First-principles data

BaSr2MgSn2O8 (P-3m1) by rigid-ion Morse (force field) (remark: without LO-TO splitting) -> highest Γ-point phonon frequency 861 cm-1